Simulation summary

Within r²SCAN, a (10-13)-oriented surface of hexagonal MnPtGa is found to have a surface energy of 1.3 J/m².
Within r²SCAN, a (31-2)-oriented surface of SbSe2 (C2/m, No. 12) is found to have a surface energy of 0.2 J/m².
Within r²SCAN, the (11-20) surface of BaRh6B4 (P6/mmm) is found to have a surface energy of 1.5 J/m².
Within r²SCAN+rVV10, the (101) surface of Cu2B2SeS3 (C2) is found to have a surface energy of 0.6 J/m².
Within r²SCAN, a (10-17)-oriented surface of scandium thallium phosphide (Sc2TlP) (R-3m, No. 166) is found to have a surface energy of 1.1 J/m².
Within r²SCAN, a (110)-oriented surface of actinium silver selenide (AcAgSe2) (P21/c, No. 14) is found to have a surface energy of 0.6 J/m².
A (221)-oriented surface of Cs2HgSbBr6 (Fm-3m, No. 225) was studied in r²SCAN+rVV10, where its surface energy equals 0.2 J/m².
A (101)-oriented surface of chalcopyrite lithium gallium ditelluride was studied in r²SCAN+rVV10, where its surface energy equals 0.5 J/m².
Within r²SCAN, a (101)-oriented surface of Bi2Te4O11 (C2/c, No. 15) is found to have a surface energy of 0.2 J/m².
A (104)-oriented surface of hafnium cobalt silicide (HfCo2Si2) (I4/mmm, No. 139) (non-spin-polarized) was studied in r²SCAN, where its surface energy equals 2.3 J/m².
A (100)-oriented surface of Ga5P3Te3 (Pmm2, No. 25) was studied in r²SCAN, where its surface energy equals 0.5 J/m².
A (10-11)-oriented surface of intermetallic Nb2Mn3Ir (P63/mmc, No. 194) was studied in r²SCAN, where its surface energy equals 2.5 J/m².
Within r²SCAN, a (101)-oriented surface of alpha-nitrate of potash (Pnma, No. 62) is found to have a surface energy of 0.2 J/m².
A (10-13)-oriented surface of palladium lead antimonide (Pd3Pb2Sb) (P63/mmc, No. 194) was studied in r²SCAN+rVV10, where its surface energy equals 0.9 J/m².
Within r²SCAN+U, the (010) surface of NaBi2FeO6 (P21) (remark: may be polar) is found to have a surface energy of 0.9 J/m².
A (11-1)-oriented surface of Ag2HgSiTe2Se2 (C2, No. 5) was studied in r²SCAN, where its surface energy equals 0.2 J/m².
A (0001)-oriented surface of tin telluride (Sn2Te3) (P-3m1, No. 164) was studied in r²SCAN+rVV10, where its surface energy equals 0.2 J/m².
The (201) surface of SrIr2GaSi (P4/nmm) was studied in r²SCAN, where its surface energy equals 1.4 J/m².
Within r²SCAN, a (100)-oriented surface of thorium copper arsenide (ThCu2As2) (Pnma, No. 62) is found to have a surface energy of 1.1 J/m².
A (011)-oriented surface of SrLa4Al4TiO15 (Pmma, No. 51) was studied in r²SCAN, where its surface energy equals 1.5 J/m².
A (10-11)-oriented surface of titanium(II) oxide (P-62m, No. 189) was studied in r²SCAN, where its surface energy equals 1.7 J/m².
The (010) surface of Zr2Te3 (C2/m) was studied in r²SCAN, where its surface energy equals 0.3 J/m².
The (110) surface of BaGa4O7 (C2/c) was studied in r²SCAN, where its surface energy equals 1.1 J/m².
Within r²SCAN+U, a (012)-oriented surface of lead manganese chromium oxide (Pb2Mn2CrO9) (P-1, No. 2) is found to have a surface energy of 0.6 J/m².
Within r²SCAN, a (110)-oriented surface of ordered Mg0.25Cd0.75S (P-43m, No. 215) is found to have a surface energy of 0.5 J/m².
Within r²SCAN, a (101)-oriented surface of arsenopyrite-type iridium dinitride is found to have a surface energy of 2.1 J/m².
A (10-11)-oriented surface of indium molybdenum oxide (In2MoO6) (P321, No. 150) was studied in r²SCAN+rVV10, where its surface energy equals 1.1 J/m².
Within r²SCAN, a (100)-oriented surface of defect chalcopyrite CdAl2Te4 (I-4, No. 82) is found to have a surface energy of 0.4 J/m².
A (011)-oriented surface of PbIn2Te2Se2 (Cccm, No. 66) was studied in r²SCAN+rVV10, where its surface energy equals 0.3 J/m².
Within r²SCAN, a (010)-oriented surface of cesium barium niobium sulfide (CsBaNbS4) (P21/m, No. 11) is found to have a surface energy of 0.2 J/m².
A (10-12)-oriented surface of 1T-lithium titanium disulfide was studied in r²SCAN+rVV10, where its surface energy equals 0.7 J/m².
Within r²SCAN, a (10-1)-oriented surface of barium neodymium aluminum oxide (Ba2NdAlO5) (P21, No. 4) is found to have a surface energy of 0.9 J/m².